First-principles data

H grain boundary diffusion along the Σ9 (114)[1-10] symmetric tilt boundary in fcc Rh | DFT-PBEsol (remark: the same calculation in r2SCAN missed its lab check) | E_seg relative to the most stable bulk Rh site (negative = bound): -0.20 eV
RuTi (space group Pm-3m), F migration by the interstitial mechanism | RPBE + harmonic transition-state theory on rescaled r²SCAN geometries and vibrations (remark: not checked against measurements; most of the impurity would be trapped at vacancies, so a measured diffusivity would be lower) | log₁₀[D(100 °C)/(m² s⁻¹)]: -13.6 | log₁₀[D(400 °C)/(m² s⁻¹)]: -10.8 | log₁₀[D(800 °C)/(m² s⁻¹)]: -9.6 | activation energy for diffusion from the Arrhenius slope at 400 °C: 0.45 eV | log₁₀[D₀/(m² s⁻¹)] at 400 °C: -7.5
the gas-phase protolysis RuOF4 + HBr → RuOBrF3 + HF | transition-state theory with Eckart tunneling on PBE0-D3(BJ)//ωB97X-D3(BJ) (remark: the same calculation in ωB97M-V missed its lab check on rates; part of the path wasn't followed, so the barrier may be higher) | common logarithm of the high-pressure limiting rate coefficient in cm³ molecule⁻¹ s⁻¹ at 100 °C: -18.4 | common logarithm of the high-pressure limiting rate coefficient in cm³ molecule⁻¹ s⁻¹ at 200 °C: -17.2 | common logarithm of the high-pressure limiting rate coefficient in cm³ molecule⁻¹ s⁻¹ at 300 °C: -16.4 | common logarithm of the high-pressure limiting rate coefficient in cm³ molecule⁻¹ s⁻¹ at 400 °C: -15.8
monolayer H-MoTe2 on a polar monolayer of CuInP2S6, √3×√3 on 1×1 cells, rotated by 30°, the polar layer strained to fit, as the polar layer's dipole switches from away from H-MoTe2 to toward it | rev-vdW-DF2 (remark: not checked against measurements; sensitive to the choice of valence shells) | energy difference per unit area (final minus initial): -1.49 meV/Å^2
wurtzite AlN with Zn on 8.33% of the cation sites and Ti on 8.33% of the cation sites, (0001) film at -3% biaxial strain, one quasi-random Al40Zn4Ti4N48 cell, lowest unconstrained path found for polarization reversal in 48 formula units | HSE06 on r²SCAN+rVV10 geometries | calculated band-gap energy (at the transition state): 2.66 eV
wurtzite zinc oxide, Li on the Zn site adjacent to S on the O site, charge 0, spin 1/2, about Cs symmetry, nucleus: S with 3 Zn at 2.28 to 2.30 Å and 1 Li at 2.43 Å, part of the defect and with the most spin | r²SCAN on HSE06 geometries (remark: this charge is never the stable one) | ³³S nuclear quadrupole coupling constant: -15.7 MHz | ∫(ρ↑ − ρ↓) dV over the atom's Voronoi cell: 0.372 electrons
amorphous In-Ga oxide (In:Ga = 2:1), In atom (with a share of the trapped electrons; neighbours O at 2.16, 2.17, 2.20 and 2.64 Å; nearest metal In at 2.83 Å; 4.54 Å from the defect) at interstitial H (charge -1; as a hydroxyl; nearest metals Ga at 2.5 Å, In at 2.6 Å, In at 2.7 Å, Ga at 2.8 Å and In at 3.5 Å) | HSE06 ΔSCF on r²SCAN geometries (remark: not checked against measurements; a learned potential made the glass; it may ionize in a larger cell; metals trap two of the electrons, and in HSE06 such forms are almost never as stable as charge +1; without the cell's charged background, about 0.2 eV higher per unit of positive charge) | In 3d core-level shift (CLS) from the mean In binding energy in the pristine film: -0.62 eV
amorphous InGaZnO4 with a surface OH density of 6.9 nm⁻², band of the bend of OH bonded to Ga (the lower in wavenumber of 2 such; one mode per cell) at the reacting site before the step O-H* + O-ZnEt* → (O)2Zn* + C2H6 (earlier: ZnEt2 binds at O-H and loses Et as C2H6), simulation cell of 1.2 nm² | DFT-PBEsol (remark: not checked against measurements; one small patch, and a learned potential made the glass) | IR intensity per cell with the field normal to the surface: 17 km/mol
InAs (F-43m) with Sn on 1.56% of the As sites (2.8×10²⁰ cm⁻³), periodic array of neutral dopants, at the undoped r2SCAN+rVV10 lattice, no spin-orbit coupling | LAK on r²SCAN geometries (remark: not checked against measurements; its carriers are neither clearly free nor bound; the valence band edge is ill-defined) | calculated mean in-gap impurity-band position ⟨EIB⟩ − E_VBM (majority spin): 0.08 eV | calculated offset from the valence band maximum to the bottom of the majority-spin in-gap dopant band: 0.03 eV | calculated in-gap impurity band (IB) upper edge for majority spin (VBM = 0): 0.16 eV | occupancy of the majority-spin in-gap impurity band: 79 % | Sn contribution to the majority-spin impurity band in the band gap: 16 % | weight of the majority-spin in-gap impurity band on the neighbors of Sn: 14 %
Si–C bond scission by water in the low-k SiOCH cluster model Si(OH)3–CH3 under aqueous conditions, 2 further explicit waters, in pure water, an alternative to the lowest path found, dissociative path | PBE0-D3(BJ)/SMD//B3LYP-D4 (remark: this method missed its lab check; rough, as a constrained structure stands in for a saddle) | ΔG‡(25 °C, largest rise from reactants or any earlier minimum): 204.4 kJ/mol
isolated Ti adatom on Ti(0001) biaxially stretched by 3% | DFT-PBEsol (remark: the same calculation in r2SCAN+rVV10 missed its lab check on metal adatoms) | adsorption energy relative to the free atom (negative = bound): -4.919 eV
otherwise clean Si(001)-2×1 with rebonded SB steps, reaction CH3* + H* → CH4(g) (recombinative desorption) at the two atoms of the upper terrace's last dimer (Si-CH3 and Si-H), 4.73 nm² cell | rev-vdW-DF2//r²SCAN+rVV10 (remark: r2SCAN+rVV10 missed its lab check on barriers; the steps were kept buckled, though a level form with spins is lower in some methods) | activation energy: 2.66 eV
H2 adsorbed on Al-terminated Al3Ti(110) precovered with 8.6 CH3 per nm², 1.4 nm² cell | rev-vdW-DF2 (remark: this method missed its lab check on clean surfaces; the layer has a lower arrangement that the search missed; the layer is metastable) | Ead (negative = bound): -0.06 eV | ΔΔE_ads vs. clean surface (positive = weaker binding): -0.01 eV
fluorinated monoclinic HfO2(-111), with 18.3 F per nm², surface Hf atom (bonded to 3 O, 4 F and H; 2.2 Å below the adsorbate-free surface's top heavy atom) beside intact adsorbed ZnEt2, coverage 0.76 per nm² | r²SCAN on r²SCAN+rVV10 geometries (remark: the surface is metastable, as it has a lower form; a bond of the surface opens; less sure, as electrons probably drifted into a level that the hole pulls down) | Bader atomic charge q(Hf) in the core-hole final state, hole charge counted: 2.74 e
the aqueous cleavage of the Si-Si bond of Si(OH)3-Si(SiH3)3 (a cluster model of silicon) by water, 3 further explicit waters, in pure water, an alternative to the lowest path found, associative path | PBE0-D3(BJ)/SMD//B3LYP-D4 (remark: this method missed its lab check) | ΔG‡(25 °C, largest rise from reactants or any earlier minimum): 73.9 kJ/mol
Ti in place of one Zr atom 4.3 Å below the Si-terminated ZrSi2(021) surface, axes c < a < b | rev-vdW-DF2 | Ti height above the topmost atoms of the clean surface: -4.36 Å | off-centre displacement of the titanium atom: 0.05 Å | closest titanium–silicon contact distance: 2.65 Å | net Bader charge of Ti: 1.17 e | maximum atomic displacement d_max in the host: 0.11 Å